{"compound": "cubic In7Pt3", "space_group": "Im-3m", "system": "neutral platinum vacancy, Pt-rich regime", "method": "DFT (r2SCAN)", "formation energy [eV]": 2.16}
{"compound": "rhombohedral Mo16CaO44", "space_group": "R-3", "system": "neutral oxygen vacancy, O-rich regime", "method": "DFT (r2SCAN)", "formation energy [eV]": 3.67}
{"compound": "monoclinic AcN2", "space_group": "C2/c", "system": "neutral nitrogen vacancy, N-rich regime", "method": "DFT (r2SCAN)", "formation energy [eV]": 0.19}
{"compound": "tetragonal Zn6GeSi2Se12", "space_group": "I-42m", "system": "neutral selenium vacancy, Se-rich regime", "method": "DFT (r2SCAN)", "formation energy [eV]": 2.20}
{"compound": "orthorhombic In2Au2SrNa", "space_group": "Pmn2_1", "system": "neutral strontium vacancy, Sr-rich regime", "method": "DFT (r2SCAN)", "formation energy [eV]": 2.59}
{"compound": "trigonal ZnLi2Se2", "space_group": "P3m1", "system": "neutral selenium vacancy, Se-rich regime", "method": "r²SCAN+rVV10", "formation energy [eV]": 3.50}
{"compound": "HfAsSe", "space_group": "Immm", "system": "neutral Se vacancy, Se-rich", "method": "r²SCAN+rVV10", "formation energy [eV]": 3.16}
{"compound": "monoclinic CuNa4TeO6", "space_group": "P2/c", "system": "neutral oxygen vacancy, O-rich regime", "method": "DFT (r2SCAN)", "formation energy [eV]": 3.45}
{"compound": "Na2NiSiO4", "space_group": "Pc", "system": "neutral O vacancy, O-rich", "method": "r²SCAN+U", "formation energy [eV]": 5.54}
{"compound": "trigonal GaInAg2O4", "space_group": "P-3m1", "system": "neutral oxygen vacancy, O-rich regime", "method": "DFT (r2SCAN)", "formation energy [eV]": 3.45}
{"compound": "monoclinic FeMnY2O6", "space_group": "P2_1/c", "system": "neutral manganese vacancy, Mn-rich regime", "method": "r²SCAN+U", "formation energy [eV]": 4.34}
{"compound": "orthorhombic AlY3O6", "space_group": "Cmc2_1", "system": "neutral oxygen vacancy, O-rich regime", "method": "DFT (r2SCAN)", "formation energy [eV]": 6.61}
{"compound": "orthorhombic Cu3PSe2S2", "space_group": "Pmn2_1", "system": "neutral copper vacancy, Cu-rich regime", "method": "DFT (r2SCAN)", "formation energy [eV]": 0.06}
{"compound": "AlNb4C3 MAX phase", "system": "neutral carbon vacancy, C-rich regime", "method": "DFT (r2SCAN)", "formation energy [eV]": 0.54}
{"compound": "monoclinic GaCd2CuSeS3", "space_group": "Cm", "system": "neutral copper vacancy, Cu-rich regime", "method": "DFT (r2SCAN)", "formation energy [eV]": 0.72}
{"compound": "CaY2Ge4O12", "space_group": "P4/nbm", "system": "neutral O vacancy, O-rich", "method": "hybrid DFT (HSE06)", "formation energy [eV]": 3.65}
{"compound": "orthorhombic FeMnSiO5", "space_group": "Pnnm", "system": "neutral oxygen vacancy, O-rich regime", "method": "r²SCAN+U", "formation energy [eV]": 3.32}
{"compound": "tetragonal GaZn2AgSe4", "space_group": "I-42m", "system": "neutral selenium vacancy, Se-rich regime", "method": "DFT (r2SCAN)", "formation energy [eV]": 2.80}
{"compound": "triclinic NbTi4Ca4NaSi5O25", "space_group": "P1", "system": "neutral oxygen vacancy, O-rich regime", "method": "r²SCAN+U", "formation energy [eV]": 5.66}
{"compound": "monoclinic Be2ZnTe3", "space_group": "Cc", "system": "neutral tellurium vacancy, Te-rich regime", "method": "r²SCAN+rVV10", "formation energy [eV]": 3.53}
{"compound": "orthorhombic PtCuPS2", "space_group": "Cmc2_1", "system": "neutral copper vacancy, Cu-rich regime", "method": "DFT (r2SCAN)", "formation energy [eV]": 0.53}
{"compound": "tetragonal Hg4MgTe5", "space_group": "I-4m2", "system": "neutral mercury vacancy, Hg-rich regime", "method": "r²SCAN+rVV10", "formation energy [eV]": 1.17}
{"compound": "rhombohedral ZnCd4Te5", "space_group": "R3m", "system": "neutral cadmium vacancy, Cd-rich regime", "method": "r²SCAN+rVV10", "formation energy [eV]": 2.53}
{"compound": "hexagonal RuTh5Sb3", "space_group": "P6_3/mcm", "system": "neutral ruthenium vacancy, Ru-rich regime", "method": "r²SCAN+rVV10", "formation energy [eV]": 1.54}